{"formula": "SrPdAuSi2(100) surface", "sg": "I-4m2", "case": "4.3 Å thin film", "xc": "r2SCAN", "computed band gap [eV]": 0.00}
{"formula": "PtAuAgZn(110) surface", "sg": "P4mm", "case": "8.1 Å thin film", "xc": "HSEsol+SOC", "computed band gap [eV]": 0.00}
{"formula": "VPd5", "sg": "Cmmm", "case": "(010) surface, 5.7 Å film", "xc": "PBEsol", "computed band gap [eV]": 0.00}
{"formula": "MoMn2Ga(110) surface", "sg": "P4/mmm", "case": "4.2 Å thin film", "xc": "PBEsol+DMFT", "computed band gap [eV]": 0.00}